Calculated properties

| formula | space group | case | functional | result |
|---|---|---|---|---|
| ordered AuBr0.5I0.5 | No. 113 | at 0.5 gigapascals | rVV10 | lowest optical phonon frequency at Γ (imaginary shown as negative) 22.10 1/cm |
| SrPtGe3 | I4mm | - | hybrid DFT (HSE06) | DOS near EF (about ±0.2 eV) 0.285 states/eV per atom |
| CdIn2SiO6 | No. 146 | - | DFT (PBEsol) | static relative permittivity 14.7 |
| B2 TiRu | Pm-3m | - | DFT (PBEsol) | DOS near EF (about ±0.2 eV) 0.252 states/eV per atom; ⟨vF⟩ 7.358 10⁵ m/s |